Relaxed structures from a DFT study of CH3O adsorbed on Ru(0001) precovered with 1.3 (Cp) per nm²

They can include metastable forms and reference structures, such as a clean host or a free molecule. Learned potentials proposed many of the starting structures, and made any amorphous part.

A slab (C11H13ORu100), relaxed in rev-vdW-DF2 with the first 50 atoms held:
125
Lattice="13.5531 0 0 -6.7765 11.7373 0 0 0 22.5" pbc="T T F"
Ru 0 1.565 6
Ru 2.711 1.565 6
Ru 5.421 1.565 6
Ru 8.132 1.565 6
Ru 10.842 1.565 6
Ru -1.355 3.912 6
Ru 1.355 3.912 6
Ru 4.066 3.912 6
Ru 6.777 3.912 6
Ru 9.487 3.912 6
Ru -2.711 6.26 6
Ru 0 6.26 6
Ru 2.711 6.26 6
Ru 5.421 6.26 6
Ru 8.132 6.26 6
Ru -4.066 8.607 6
Ru -1.355 8.607 6
Ru 1.355 8.607 6
Ru 4.066 8.607 6
Ru 6.776 8.607 6
Ru -5.421 10.955 6
Ru -2.711 10.955 6
Ru 0 10.955 6
Ru 2.711 10.955 6
Ru 5.421 10.955 6
Ru 1.355 0.782 8.138
Ru 4.066 0.782 8.138
Ru 6.777 0.782 8.138
Ru 9.487 0.782 8.138
Ru 12.198 0.782 8.138
Ru 0 3.13 8.138
Ru 2.711 3.13 8.138
Ru 5.421 3.13 8.138
Ru 8.132 3.13 8.138
Ru 10.843 3.13 8.138
Ru -1.355 5.477 8.138
Ru 1.355 5.477 8.138
Ru 4.066 5.477 8.138
Ru 6.777 5.477 8.138
Ru 9.487 5.477 8.138
Ru -2.711 7.825 8.138
Ru 0 7.825 8.138
Ru 2.711 7.825 8.138
Ru 5.421 7.825 8.138
Ru 8.132 7.825 8.138
Ru -4.066 10.172 8.138
Ru -1.355 10.172 8.138
Ru 1.355 10.172 8.138
Ru 4.066 10.172 8.138
Ru 6.777 10.172 8.138
Ru 1.35 3.907 10.244
Ru -2.706 10.955 10.238
Ru -0.005 1.564 10.272
Ru 2.718 1.566 10.277
Ru 5.415 1.571 10.28
Ru 8.138 1.564 10.275
Ru 10.839 1.559 10.282
Ru -1.361 3.909 10.27
Ru 4.065 3.916 10.261
Ru 6.778 3.914 10.268
Ru 9.486 3.904 10.262
Ru -2.716 6.258 10.259
Ru -0.001 6.263 10.28
Ru 2.716 6.26 10.271
Ru 5.421 6.259 10.281
Ru 8.138 6.257 10.277
Ru -4.069 8.616 10.275
Ru -1.348 8.616 10.285
Ru 1.361 8.609 10.286
Ru 4.066 8.608 10.275
Ru 6.773 8.61 10.285
Ru -5.424 10.95 10.286
Ru 0.004 10.95 10.281
Ru 2.713 10.96 10.275
Ru 5.419 10.956 10.275
Ru 1.306 0.787 12.321
Ru 4.072 0.769 12.348
Ru 6.823 0.804 12.327
Ru 9.486 0.78 12.348
Ru 12.209 0.784 12.342
Ru -0.015 3.092 12.328
Ru 5.453 3.116 12.328
Ru 8.1 3.116 12.334
Ru 10.837 3.081 12.332
Ru -1.353 5.479 12.34
Ru 6.788 5.476 12.323
Ru 5.444 7.841 12.334
Ru 0.024 7.876 12.325
Ru 2.715 7.857 12.332
Ru 8.098 7.853 12.322
Ru 1.357 10.175 12.345
Ru 4.068 10.176 12.338
Ru 6.774 10.176 12.345
Ru 2.715 3.121 12.362
Ru 1.37 5.487 12.369
Ru 4.096 5.497 12.431
Ru 9.469 5.464 12.39
Ru -2.714 7.798 12.402
Ru -4.068 10.182 12.352
Ru -1.345 10.187 12.362
O -2.699 10.976 13.858
C 1.679 4.215 14.44
C 2.963 3.528 14.476
C 3.995 4.579 14.527
C 10.611 5.038 14.472
C 1.892 5.646 14.489
C -1.656 5.731 14.463
C 3.352 5.86 14.537
C 9.546 6.003 14.528
C -1.963 7.171 14.51
C -3.385 7.341 14.539
H 0.749 3.725 14.747
H 10.5 3.995 14.782
H 4.998 4.399 14.916
H -1.251 7.916 14.873
H -3.895 8.218 14.94
H 3.087 2.573 14.991
H -0.802 5.318 15.003
H 8.572 5.802 14.973
H 1.197 6.335 14.973
H 3.802 6.762 14.953
C -2.659 11.072 15.284
H -3.577 11.568 15.638
H -1.773 11.655 15.581
H -2.597 10.061 15.718

A slab (C11H13ORu100), relaxed in rev-vdW-DF2 with the first 50 atoms held:
125
Lattice="13.5531 0 0 -6.7765 11.7373 0 0 0 22.5" pbc="T T F"
Ru 0 1.565 6
Ru 2.711 1.565 6
Ru 5.421 1.565 6
Ru 8.132 1.565 6
Ru 10.842 1.565 6
Ru -1.355 3.912 6
Ru 1.355 3.912 6
Ru 4.066 3.912 6
Ru 6.777 3.912 6
Ru 9.487 3.912 6
Ru -2.711 6.26 6
Ru 0 6.26 6
Ru 2.711 6.26 6
Ru 5.421 6.26 6
Ru 8.132 6.26 6
Ru -4.066 8.607 6
Ru -1.355 8.607 6
Ru 1.355 8.607 6
Ru 4.066 8.607 6
Ru 6.776 8.607 6
Ru -5.421 10.955 6
Ru -2.711 10.955 6
Ru 0 10.955 6
Ru 2.711 10.955 6
Ru 5.421 10.955 6
Ru 1.355 0.782 8.138
Ru 4.066 0.782 8.138
Ru 6.777 0.782 8.138
Ru 9.487 0.782 8.138
Ru 12.198 0.782 8.138
Ru 0 3.13 8.138
Ru 2.711 3.13 8.138
Ru 5.421 3.13 8.138
Ru 8.132 3.13 8.138
Ru 10.843 3.13 8.138
Ru -1.355 5.477 8.138
Ru 1.355 5.477 8.138
Ru 4.066 5.477 8.138
Ru 6.777 5.477 8.138
Ru 9.487 5.477 8.138
Ru -2.711 7.825 8.138
Ru 0 7.825 8.138
Ru 2.711 7.825 8.138
Ru 5.421 7.825 8.138
Ru 8.132 7.825 8.138
Ru -4.066 10.172 8.138
Ru -1.355 10.172 8.138
Ru 1.355 10.172 8.138
Ru 4.066 10.172 8.138
Ru 6.777 10.172 8.138
Ru 2.707 10.953 10.246
Ru 0 1.561 10.28
Ru 2.708 1.558 10.273
Ru 5.417 1.562 10.262
Ru 8.134 1.57 10.264
Ru 10.849 1.569 10.255
Ru -1.356 3.914 10.272
Ru 1.357 3.915 10.286
Ru 4.071 3.905 10.281
Ru 6.782 3.918 10.273
Ru 9.494 3.915 10.286
Ru -2.708 6.265 10.272
Ru -0.002 6.261 10.271
Ru 2.701 6.258 10.267
Ru 5.436 6.258 10.259
Ru 8.133 6.264 10.277
Ru -4.061 8.603 10.281
Ru -1.359 8.602 10.287
Ru 1.354 8.606 10.286
Ru 4.065 8.613 10.267
Ru 6.778 8.608 10.293
Ru -5.419 10.957 10.271
Ru -2.713 10.952 10.267
Ru -0.003 10.958 10.28
Ru 5.422 10.953 10.271
Ru 1.367 0.778 12.33
Ru 9.505 0.788 12.342
Ru 0.025 3.144 12.333
Ru 2.668 3.14 12.322
Ru 8.165 3.169 12.33
Ru 10.841 3.165 12.332
Ru -1.352 5.473 12.341
Ru 1.311 5.456 12.337
Ru 4.061 5.505 12.333
Ru 6.83 5.487 12.336
Ru 9.486 5.478 12.343
Ru -2.709 7.822 12.348
Ru 0.004 7.825 12.342
Ru 5.42 7.79 12.345
Ru 8.143 7.82 12.343
Ru -1.36 10.128 12.326
Ru 1.336 10.141 12.328
Ru -4.081 10.162 12.336
Ru 6.814 10.163 12.33
Ru 4.058 0.77 12.433
Ru 6.774 0.77 12.351
Ru 12.226 0.787 12.414
Ru 5.411 3.145 12.36
Ru 2.715 7.784 12.351
Ru 4.073 10.173 12.394
O 4.042 6.999 13.895
C 6.506 2.162 14.435
C 12.204 0.029 14.529
C 4.906 0.449 14.546
C 9.908 0.606 14.459
C 6.354 0.72 14.484
C 11.283 1.127 14.501
C 4.21 1.7 14.548
C 5.199 2.79 14.49
C 4.64 10.515 14.512
C 3.25 10.88 14.477
H 7.426 2.688 14.717
H 2.444 10.223 14.817
H 3.203 1.838 14.941
H 11.522 2.13 14.861
H 5.017 9.586 14.94
H -2.28 11.26 14.948
H 7.079 0.066 14.972
H 13.205 0.087 14.956
H 9.112 1.112 15.011
H 5.036 3.752 14.979
C 3.956 6.843 15.31
H 3.078 6.225 15.558
H 4.875 6.357 15.68
H 3.85 7.83 15.788

A slab (C11H13ORu100), relaxed in rev-vdW-DF2 with the first 50 atoms held:
125
Lattice="13.5531 0 0 -6.7765 11.7373 0 0 0 22.5" pbc="T T F"
Ru 0 1.565 6
Ru 2.711 1.565 6
Ru 5.421 1.565 6
Ru 8.132 1.565 6
Ru 10.842 1.565 6
Ru -1.355 3.912 6
Ru 1.355 3.912 6
Ru 4.066 3.912 6
Ru 6.777 3.912 6
Ru 9.487 3.912 6
Ru -2.711 6.26 6
Ru 0 6.26 6
Ru 2.711 6.26 6
Ru 5.421 6.26 6
Ru 8.132 6.26 6
Ru -4.066 8.607 6
Ru -1.355 8.607 6
Ru 1.355 8.607 6
Ru 4.066 8.607 6
Ru 6.776 8.607 6
Ru -5.421 10.955 6
Ru -2.711 10.955 6
Ru 0 10.955 6
Ru 2.711 10.955 6
Ru 5.421 10.955 6
Ru 1.355 0.782 8.138
Ru 4.066 0.782 8.138
Ru 6.777 0.782 8.138
Ru 9.487 0.782 8.138
Ru 12.198 0.782 8.138
Ru 0 3.13 8.138
Ru 2.711 3.13 8.138
Ru 5.421 3.13 8.138
Ru 8.132 3.13 8.138
Ru 10.843 3.13 8.138
Ru -1.355 5.477 8.138
Ru 1.355 5.477 8.138
Ru 4.066 5.477 8.138
Ru 6.777 5.477 8.138
Ru 9.487 5.477 8.138
Ru -2.711 7.825 8.138
Ru 0 7.825 8.138
Ru 2.711 7.825 8.138
Ru 5.421 7.825 8.138
Ru 8.132 7.825 8.138
Ru -4.066 10.172 8.138
Ru -1.355 10.172 8.138
Ru 1.355 10.172 8.138
Ru 4.066 10.172 8.138
Ru 6.777 10.172 8.138
Ru 6.777 8.608 10.242
Ru 2.702 10.953 10.239
Ru 0.001 1.566 10.28
Ru 2.713 1.562 10.275
Ru 5.41 1.57 10.262
Ru 8.129 1.569 10.274
Ru 10.847 1.566 10.273
Ru -1.355 3.914 10.278
Ru 1.35 3.917 10.288
Ru 4.067 3.917 10.27
Ru 6.778 3.917 10.268
Ru 9.491 3.918 10.287
Ru -2.706 6.263 10.269
Ru -0.001 6.261 10.274
Ru 2.708 6.26 10.28
Ru 5.418 6.261 10.273
Ru 8.139 6.267 10.281
Ru -4.062 8.598 10.281
Ru -1.359 8.602 10.286
Ru 1.355 8.605 10.28
Ru 4.065 8.6 10.286
Ru -5.421 10.963 10.266
Ru -2.712 10.951 10.261
Ru -0.006 10.955 10.273
Ru 5.425 10.959 10.279
Ru 1.361 0.779 12.328
Ru 6.765 0.784 12.333
Ru 0.021 3.151 12.337
Ru 2.677 3.152 12.32
Ru 8.148 3.186 12.321
Ru 10.842 3.165 12.33
Ru -1.352 5.479 12.343
Ru 1.349 5.481 12.347
Ru 4.063 5.499 12.333
Ru 6.778 5.465 12.326
Ru 9.489 5.484 12.343
Ru -2.713 7.824 12.346
Ru 0.008 7.834 12.34
Ru 2.702 7.799 12.34
Ru -1.368 10.124 12.331
Ru 1.336 10.135 12.332
Ru -4.052 10.184 12.323
Ru 4.041 10.185 12.343
Ru 6.809 10.151 12.338
Ru 4.044 0.775 12.415
Ru 9.485 0.8 12.369
Ru 12.218 0.804 12.438
Ru 5.414 3.151 12.412
Ru 5.426 7.806 12.363
Ru 8.137 7.823 12.355
O 6.816 8.563 13.872
C 2.946 11.297 14.434
C 5.07 0.409 14.499
C 6.42 0.983 14.455
C 9.945 0.986 14.495
C 11.406 1.189 14.546
C 4.106 1.468 14.548
C 6.244 2.441 14.493
C 4.843 2.748 14.545
C 4.225 10.6 14.462
C 5.263 11.643 14.536
H 2.013 10.807 14.732
H 7.024 3.126 14.835
H -1.902 11.127 14.84
H 6.265 11.461 14.925
H 7.236 0.507 15.004
H 3.108 1.366 14.974
H 9.25 1.684 14.964
H 11.863 2.091 14.955
H 4.436 3.663 14.974
H 4.323 9.634 14.961
C 7.001 8.439 15.286
H 7.024 7.371 15.554
H 7.956 8.911 15.565
H 6.172 8.934 15.815

A slab (C11H13ORu100), relaxed in rev-vdW-DF2 with the first 50 atoms held:
125
Lattice="13.5531 0 0 -6.7765 11.7373 0 0 0 22.5" pbc="T T F"
Ru 0 1.565 6
Ru 2.711 1.565 6
Ru 5.421 1.565 6
Ru 8.132 1.565 6
Ru 10.842 1.565 6
Ru -1.355 3.912 6
Ru 1.355 3.912 6
Ru 4.066 3.912 6
Ru 6.777 3.912 6
Ru 9.487 3.912 6
Ru -2.711 6.26 6
Ru 0 6.26 6
Ru 2.711 6.26 6
Ru 5.421 6.26 6
Ru 8.132 6.26 6
Ru -4.066 8.607 6
Ru -1.355 8.607 6
Ru 1.355 8.607 6
Ru 4.066 8.607 6
Ru 6.776 8.607 6
Ru -5.421 10.955 6
Ru -2.711 10.955 6
Ru 0 10.955 6
Ru 2.711 10.955 6
Ru 5.421 10.955 6
Ru 1.355 0.782 8.138
Ru 4.066 0.782 8.138
Ru 6.777 0.782 8.138
Ru 9.487 0.782 8.138
Ru 12.198 0.782 8.138
Ru 0 3.13 8.138
Ru 2.711 3.13 8.138
Ru 5.421 3.13 8.138
Ru 8.132 3.13 8.138
Ru 10.843 3.13 8.138
Ru -1.355 5.477 8.138
Ru 1.355 5.477 8.138
Ru 4.066 5.477 8.138
Ru 6.777 5.477 8.138
Ru 9.487 5.477 8.138
Ru -2.711 7.825 8.138
Ru 0 7.825 8.138
Ru 2.711 7.825 8.138
Ru 5.421 7.825 8.138
Ru 8.132 7.825 8.138
Ru -4.066 10.172 8.138
Ru -1.355 10.172 8.138
Ru 1.355 10.172 8.138
Ru 4.066 10.172 8.138
Ru 6.777 10.172 8.138
Ru 2.71 6.261 10.245
Ru 2.708 10.957 10.245
Ru 0 1.564 10.283
Ru 2.71 1.555 10.269
Ru 5.413 1.567 10.261
Ru 8.135 1.572 10.267
Ru 10.848 1.568 10.26
Ru -1.358 3.911 10.272
Ru 1.346 3.919 10.294
Ru 4.077 3.914 10.281
Ru 6.788 3.917 10.269
Ru 9.492 3.915 10.288
Ru -2.71 6.263 10.276
Ru -0.002 6.252 10.28
Ru 5.431 6.253 10.28
Ru 8.134 6.262 10.28
Ru -4.063 8.605 10.275
Ru -1.363 8.606 10.281
Ru 1.361 8.609 10.28
Ru 4.06 8.611 10.287
Ru 6.779 8.609 10.274
Ru -5.418 10.955 10.269
Ru -2.714 10.952 10.266
Ru -0.003 10.957 10.278
Ru 5.419 10.951 10.271
Ru 1.364 0.782 12.33
Ru 6.772 0.769 12.342
Ru 9.505 0.791 12.345
Ru 0.023 3.147 12.339
Ru 2.674 3.097 12.313
Ru 8.166 3.171 12.335
Ru 10.839 3.16 12.335
Ru -1.352 5.468 12.342
Ru 4.066 5.488 12.345
Ru 6.788 5.507 12.343
Ru 9.486 5.481 12.341
Ru -2.708 7.82 12.346
Ru 5.472 7.819 12.321
Ru 8.134 7.819 12.343
Ru -0.036 7.85 12.328
Ru -1.358 10.131 12.325
Ru 1.342 10.133 12.328
Ru -4.083 10.16 12.333
Ru 6.81 10.157 12.327
Ru 4.058 0.773 12.435
Ru 12.224 0.783 12.416
Ru 5.417 3.148 12.365
Ru 1.342 5.472 12.368
Ru 2.701 7.8 12.354
Ru 4.068 10.155 12.398
O 2.71 6.252 13.856
C 6.484 2.198 14.432
C 4.936 0.438 14.538
C 6.376 0.75 14.473
C 9.926 0.656 14.463
C 11.323 1.12 14.508
C 5.162 2.786 14.495
C 4.58 10.502 14.519
C 3.206 10.93 14.473
C 5.417 11.72 14.534
C 4.202 1.668 14.55
H 7.39 2.747 14.716
H 2.372 10.302 14.801
H 11.602 2.108 14.878
H -2.222 11.235 14.937
H 7.115 0.12 14.971
H 9.147 1.194 15.008
H 3.196 1.773 14.958
H 4.974 3.748 14.977
H 4.903 9.563 14.971
H 6.425 11.735 14.95
C 2.703 6.272 15.286
H 1.808 6.81 15.635
H 3.614 6.779 15.643
H 2.68 5.236 15.66
